Calculated properties

r²SCAN-D4/SMD//B3LYP-D4 predicts that attack of H$_2$O$_2$ on the oxidized titanium nitride surface model Ti(OH)$_3$-NHTi(OH)$_3$ in water that cleaves Ti–N and leaves O–O intact (microsolvated by 3 extra waters, 1 mol/L etchant, metal binds the entering ligand first) (remark: this method missed its lab check; the metal has fewer neighbors than in many solids, so may react far more easily than its film; the metal may hold too few waters; ωB97M-V's barriers on metals are below measured ones; forms with a further bridge, which can be much lower, were left out) has a free energy of activation ΔG$_{act}$ (25 °C, max. rise from reactants or any prior minimum) of 43.0 kJ mol⁻¹ and a log10 of the per-bond transition state theory rate in s⁻¹ at 25 °C in 1 M etchant of 5.3.

PBE0-D3(BJ)/SMD//B3LYP-D4 predicts that the aqueous reaction of water with the SnO$_2$ model cluster Sn(OH)$_3$-OSn(OH)$_3$ that breaks the Sn–O bond (model with 3 extra explicit waters, bond hydrolysis in pure water) (remark: this method missed its lab check; the metal has fewer neighbors than in many solids, so may react far more easily than its film; the metal may hold too few waters; ωB97M-V's barriers on metals are below measured ones; forms with a further bridge, which can be much lower, were left out) has a free energy of activation ΔG$_{act}$ (25 °C, max. rise from reactants or any prior minimum) of 40.9 kJ mol⁻¹ and a log10(k$_{Eyring}$/s⁻¹) per bond at 25 °C in pure water of 5.6.

LC-ωPBE-D3(BJ)/SMD//B3LYP-D4 gives nucleophilic cleavage of the Si–Cl bond in SiH(SiH$_3$)$_2$–Cl (a cluster model for Si following a halogen etch) by the F⁻ anion in aqueous media (with 3 extra explicit water molecules and 1 M etchant, via an associative route other than the lowest route identified) (remark: this method missed its lab check; rough, as a constrained structure stands in for a saddle) a free energy of activation ΔG$_{act}$ (25 °C, max. rise from reactants or any prior minimum) of 36.6 kJ mol⁻¹.

PBE0-D3(BJ)/SMD//B3LYP-D4 gives the aqueous cleavage of the Si-N bond of Si(NH2)2F-NHSiH3 (a cluster model of silicon nitride) by NH2OH (by its O) (3 further explicit waters, etchant at 1 mol/L, associative path) (remark: this method missed its lab check; probably overstates the barrier, as another protonated group would leave first; ωB97M-V's Si-N barriers are far below those from measured etch rates) a free energy of activation ΔG$_{act}$ (25 °C, max. rise from reactants or any prior minimum) of 54.0 kJ mol⁻¹ and a log10 of the per-bond transition state theory rate in s⁻¹ at 25 °C in 1 M etchant of 3.3.

ωB97M-V/C-PCM//B3LYP-D4 predicts that the aqueous cleavage of the Si-Si bond of Si(OH)3-SiH3 (a cluster model of silicon) by OH⁻ (1 further explicit water, etchant at 1 mol/L, associative path) (remark: this method missed its lab check; with so few waters the separated reactants lie too high, so the etchant seems too reactive) has a free energy of activation ΔG$_{act}$ (25 °C, max. rise from reactants or any prior minimum) of 41.4 kJ mol⁻¹ and a log10 of the per-bond transition state theory rate in s⁻¹ at 25 °C in 1 M etchant of 5.5.

LC-ωPBE-D3(BJ)/SMD//B3LYP-D4 gives Si–N bond cleavage in Si(NH$_2$)$_3$-NHCH$_3$ (a cluster model of SiCN) by F⁻ in aqueous solution (associative attack at 1 molar etchant, with 3 more water molecules included explicitly) (remark: this method missed its lab check; ωB97M-V's Si-N barriers are far below those from measured etch rates) a free energy of activation ΔG$_{act}$ (25 °C, max. rise from reactants or any prior minimum) of 80.3 kJ mol⁻¹ and a log10 of the per-bond transition state theory rate in s⁻¹ at 25 °C in 1 M etchant of -1.3.

PBE0-D3(BJ)/SMD//B3LYP-D4 gives water-induced Si-C bond scission in the Si(OH)$_3$-CH(SiH$_3$)$_2$ cluster model of SiC or SiCO in aqueous solution (neat H₂O, associative path, 3 added explicit H₂O) (remark: this method missed its lab check) a free energy of activation ΔG$_{act}$ (25 °C, max. rise from reactants or any prior minimum) of 145.5 kJ mol⁻¹ and a log10(k$_{Eyring}$/s⁻¹) per bond at 25 °C in pure water of -12.7.

PBE0-D3(BJ)/SMD//B3LYP-D4 gives the aqueous cleavage of the Si-Ge bond of SiH2(OH)-Ge(GeH3)3 (a cluster model of SiGe) by HF (3 further explicit waters, etchant at 1 mol/L, associative path) (remark: this method missed its lab check; ωB97M-V's barriers for Ge and SiGe are far above those from measured etch rates) a free energy of activation ΔG$_{act}$ (25 °C, max. rise from reactants or any prior minimum) of 55.5 kJ mol⁻¹ and a log10 of the per-bond transition state theory rate in s⁻¹ at 25 °C in 1 M etchant of 3.1.

r²SCAN-D4/SMD//B3LYP-D4 gives the aqueous reaction of water with the GaAs model cluster Ga(OH)$_2$(H$_2$O)-AsH$_2$ that breaks the Ga–As bond (model with 3 extra explicit waters, bond hydrolysis in pure water) (remark: this method missed its lab check; rough, as its top isn't a saddle; the metal has fewer neighbors than in many solids, so may react far more easily than its film; the metal may hold too few waters; ωB97M-V's barriers on metals are below measured ones) a free energy of activation ΔG$_{act}$ (25 °C, max. rise from reactants or any prior minimum) of 102.1 kJ mol⁻¹ and a log10(k$_{Eyring}$/s⁻¹) per bond at 25 °C in pure water of -5.1.

PBE0-D3(BJ)/SMD//B3LYP-D4 predicts that aqueous Ge-H hydrolysis of the SiGe model cluster GeH$_2$(SiH$_3$)-H by H2O (direct mechanism in pure water, no adduct, 3 extra explicit H2O) (remark: this method missed its lab check; ωB97M-V's barriers for Ge and SiGe are far above those from measured etch rates) has a free energy of activation ΔG$_{act}$ (25 °C, max. rise from reactants or any prior minimum) of 177.4 kJ mol⁻¹ and a log10(k$_{Eyring}$/s⁻¹) per bond at 25 °C in pure water of -18.3.

ωB97M-V/SMD//B3LYP-D4 gives the HF-mediated hydrolysis of the Si–Cl bond on halogen-etched silicon in aqueous media (cluster model: Si(SiH$_3$)$_3$–Cl) (associative attack at 1 molar etchant, with 3 more water molecules included explicitly) (remark: this method missed its lab check; the vibrations don't confirm a saddle) a free energy of activation ΔG$_{act}$ (25 °C, max. rise from reactants or any prior minimum) of 34.6 kJ mol⁻¹, a log10 of the per-bond transition state theory rate in s⁻¹ at 25 °C in 1 M etchant of 6.7 and a per-bond log_10(k$_{TST}$/L mol⁻¹ s⁻¹) at 25 °C in the dilute limit of 6.7.

r²SCAN-D4/SMD//B3LYP-D4 predicts that the aqueous cleavage of the Ge-O bond of Ge(GeH3)3-OGeH3 (a cluster model of germanium's native oxide) by water (direct mechanism in pure water, no adduct, 3 extra explicit H2O) (remark: this method missed its lab check) has a free energy of activation ΔG$_{act}$ (25 °C, max. rise from reactants or any prior minimum) of 92.4 kJ mol⁻¹ and a log10(k$_{Eyring}$/s⁻¹) per bond at 25 °C in pure water of -3.4.